{"compound": "monoclinic C10H8N2O4", "space_group": "P21, #4", "method": "r²SCAN + SOC", "r2SCAN gap with the coupling [eV]": 2.79}